Simulation summary

With r²SCAN+rVV10, we obtain for the Zr(0001)/Sb₂Se₃(100) interface (remark: this method failed a lab check: work of separation) a work of separation W_sep of 2.75 J/m2.
With r²SCAN+rVV10, we obtain for the Hg₂GeSe₄(001)/CaNb₂O₄(100) interface a work of separation W_sep of 1.28 J/m2 and a minimum interfacial distance of 2.63 Å.
With r²SCAN+rVV10, we obtain for the LiCl(110)–Bi(0001) interface (remark: this method failed a lab check: a work of adhesion's change between two substrates) a work of separation W_sep of 0.21 J/m2, a work of adhesion (limited to the metal's work of cohesion) of 0.21 J/m2 and a wetting angle θ of 110 deg.
With r²SCAN+rVV10, we obtain for the Cr(100)/rhombohedral CuAlO₂(011̄2) interface (remark: this method failed a lab check: work of separation) a work of separation W_sep of 1.74 J/m2.
With r²SCAN+rVV10, we obtain for the Hf₅Te₄(100)/Ta₃N₅(001) interface (remark: this method failed a lab check: work of separation) a work of separation W_sep of 1.16 J/m2.
With r²SCAN+rVV10, we obtain for the Li₂Se(110)/SrMnO₃(110) interface a work of separation W_sep of 0.85 J/m2, a minimum interfacial distance of 1.79 Å and an interfacial dipole of -0.48 eV.
Calculations on P63/mcm Ta5N6(10-10) on P21/m Nb2Se3(10-1) with r²SCAN+rVV10 yield a work of separation W_sep of 1.90 J/m2, a minimum interfacial distance of 2.53 Å and a Φ(film) − Φ(substrate) of -0.84 eV.
Calculations on Fm-3m PbTe(100) on Fm-3m ScN(100) with r²SCAN+rVV10 yield a work of separation W_sep of 0.56 J/m2, a minimum interfacial distance of 3.27 Å and an interfacial dipole of 0.23 eV.